Calculated properties

Within r²SCAN+D3(BJ), molybdenum-site iron (Fe_Mo) (next to 5 S and 1 Te) in ordered W0.5Mo0.5S1.75Te0.25 in Pm (1-in-4 replacement) is found to have a lattice constant a of 5.528 Å, a lattice constant b of 3.227 Å, a lattice constant c of 12.71 Å, a mean distance from the doped site to its 6 nearest neighbours of 2.409 Å and a change in volume per atom of -0.218 %.
Within hybrid DFT (HSE06), a Mg3SeTe2(010) slab in Cc (13.3 Å thick film) is found to have a surface energy of 0.40 J/m².
Within DFT (r2SCAN), Al7Ni5Rh2 in P2/m is found to have a lattice constant a of 6.545 Å, a lattice constant b of 2.886 Å and a lattice constant c of 9.131 Å.
Within DFT (PBEsol), Mg substituting for Ag in CaAgBi in Cmc21 (1 in 8) is found to have a calculated gap between filled and empty levels of 0.000 eV.
Within DFT (r2SCAN), the (111) surface of CaTl3 in Pm-3m (22.0 Å film) (remark: doubtful) is found to have a surface energy of 0.41 J/m².
Within MS-B86bl, a MoHfN(101) slab in P4/nmm (8.8 Å thick film) is found to have a work function of 4.11 eV.
A 2D sheet of ReWSe4 in Pmmn (1L nanosheet) was studied in HSE06+D3(BJ) (remark: doubtful: it includes the strain energy of another functional's geometry), where its energy of formation equals -0.22 eV per atom.
Within DFT (r2SCAN), AgY5 in P4/mmm is found to have a volume of 30.3 Å³ per atom.